Compound; Symmetry; System; Functional; Remark; Result
chalcopyrite CuBSe₂; I-42d; -; PET-OMat-S (machine-learned potential); -; lowest ω_opt(Γ) (< 0 if imaginary) 70.40 cm^-1
CaMg2CdO4; Cmmm; -1.5% biaxial strain in the (001) plane; r2SCAN meta-GGA; -; V/N 11.4 A^3/atom
Cu2Al2SeSTe2; C2; -1.5% uniaxial strain along [010]; SevenNet-0+D3(BJ) (machine-learned potential); -; "total energy per atom referenced to zero strain 0.553 meV/atom; uniaxial stress (tension positive) -0.499 GPa"
Ga₄BSb₅; R3m; at the lattice parameters of Al₄BSb₅; r2SCAN meta-GGA; -; calculated bandgap 0.00 eV
Hf2MoAu; P4/mmm; -; TPSS; -; V/N 18.6 A^3/atom
YCaS₂; P6₃/mmc; -; PET-OMAD-S (machine-learned potential); without LO-TO splitting; highest Γ-point phonon frequency 300 cm^-1
ZrTi2TaN4; R3m; -; r2SCAN meta-GGA; -; V/N 10.4 A^3/atom
MgHgZnSe3; P3m1; -; MACE-MPA-0 (machine-learned potential); -; V/N 27.2 A^3/atom
NiPtSi; P3m1; +2.4% uniaxial deformation along [1-100]; r2SCAN+SOC; -; V/N 13.5 A^3/atom
B₅N₂As₃; R3m; -; SevenNet-0 (machine-learned potential); doubtful: it relaxed to a cell whose proportions differ from the given one's by over 8%; ΔE_f 0.14 eV per atom
LaHSe₂; P2₁/m; -; r2SCAN+D3(BJ); -; calculated bandgap 2.34 eV
BeCd₄Te₅; R3m; +1% uniaxial deformation along [0001]; DFT (PBEsol); without LO-TO splitting; highest Γ-point phonon frequency 456 cm^-1
AlWSr₂O₆; Fm-3m; -; HSE06 hybrid DFT; -; B_0 193 GPa
CdHgZn2TeSe3; Cm; -; PET-OMat-S (machine-learned potential); -; ΔE_f -0.50 eV per atom
CuCdAs; P63mc; on the lattice of CuZnAs; r2SCAN meta-GGA; -; lowest ω_opt(Γ) (< 0 if imaginary) -39.01 cm^-1
SnAuPdSc; F-43m; -; optB86b-vdW; -; "mean density of states in a window of roughly ±0.2 eV centred on E_F 0.418 states/eV per atom; mean Fermi velocity ⟨v_F⟩ 6.463 10⁵ m/s"
Zr2AgAuZn2; P-6m2; at 7.5 GPa; HSE06 hybrid DFT; -; mean density of states in a window of roughly ±0.2 eV centred on E_F 0.498 states/eV per atom
ZnNiY₂; P4/mmm; -; DFT-LDA; doubtful; mean Fermi velocity ⟨v_F⟩ 4.238 10⁵ m/s
Pb₂Ge₃C; Cm; -; r2SCAN meta-GGA; without LO-TO splitting; highest Γ-point phonon frequency 602 cm^-1
Na3Sr3AsSb2; P-62m; at 6 GPa; DFT (PBEsol); -; V/N 25.8 A^3/atom
ordered Si₀.₅Sn₀.₅; P-6m2; P = 3 GPa; r2SCAN meta-GGA; -; relative volume change -4.200 %
calcium nickel nitride (CaNiN); P4₂/mmc; -; optB86b-vdW; -; mean density of states in a window of roughly ±0.2 eV centred on E_F 0.487 states/eV per atom
BiZrSe; Immm; -; DFT (PBEsol); -; calculated bandgap 0.00 eV
ordered Ba₃Sn₀.₅Ge₁.₅Pb; C2; -; DFT (PBEsol); -; "longitudinal sound velocity v_l (polycrystalline) 2.958 km s⁻¹; transverse elastic wave velocity in the polycrystal 1.655 km s⁻¹; θ_D^el 166.7 K"
ordered InP₀.₂₅As₀.₂₅Sb₀.₅; Pmm2; -; r2SCAN meta-GGA; -; ΔE_f -0.28 eV per atom
MgB₂SiO₆; R-3; -; HSE06 hybrid DFT; -; V/N 8.2 A^3/atom
ordered Ba₂Sb₀.₂₅P₀.₇₅; Amm2; -; DFT (PBEsol); doubtful: the cell and its end members may not have kept one structure; excess enthalpy over a mechanical mixture of I4/mmm Ba₂Sb and I4/mmm Ba₂P 16.66 meV/atom
Al₂GaAs₃; P3m1; (10-10) biaxial strain, ε = +2%; GFN1-xTB (tight binding); -; "total energy per atom referenced to zero strain 6.022 meV/atom; mean in-plane stress σ_∥ (positive = tensile) 2.086 GPa"
Cd₇S₄Se₃; R3m; -; PET-OMat-S (machine-learned potential); without LO-TO splitting; highest Γ-point phonon frequency 276 cm^-1
OsNbSb; F-43m; -; HSE12; -; "ν_VRH 0.315; longitudinal sound velocity v_l (polycrystalline) 5.398 km s⁻¹; transverse elastic wave velocity in the polycrystal 2.808 km s⁻¹; θ_D^el 348.2 K"
L12 GaFe₃; Pm-3m; -; r2SCAN meta-GGA; -; net spin moment 1.82 μB/atom
SrCa2PbSe4; P2/m; -; r2SCAN meta-GGA; -; static relative permittivity 19.0